Computed values

We ran r2SCAN molecular dynamics on one impact of a neutral 25 eV Xe atom on bare m-HfO2(-111) surface (incident along the normal, aimed at a point 0.1 Å from the highest Hf atom, on a line that passes 1.69 Å from O at the top and 0.10 Å from Hf 0.9 Å below the top, slab at 0 K, depths below the host's highest atom, negative above it) (remark: the total energy wasn't well conserved; one trajectory, not a mean) and found that its change in potential energy ΔU at t = 1.3 fs is -0.03 eV, its change in potential energy ΔU at t = 11.6 fs is -0.06 eV, its change in potential energy ΔU at t = 22.3 fs is 0.01 eV, its change in potential energy ΔU at t = 33 fs is 0.73 eV, its change in potential energy ΔU at t = 43.8 fs is 5.33 eV and its change in potential energy ΔU at t = 55.7 fs is 16.31 eV. When the recoil ejection of H from the surface of HF-modified H:Si(100)-(2×1) (0.8 added HF/nm², originally one H per dimer atom) (kick along the outward normal to the H atom, which has 1 H-Si bond to the surface and lies 0.01 Å below the highest atom, 1.18 nm² cell at 0 K, one trajectory after a recoil of 3.705 eV) is calculated with r2SCAN molecular dynamics, the change in potential energy ΔU at t = 2.13 fs is 1.09 eV, the change in potential energy ΔU at t = 4.93 fs is 2.47 eV, the change in potential energy ΔU at t = 9.13 fs is 3.11 eV and the change in potential energy ΔU at t = 15.16 fs is 3.37 eV.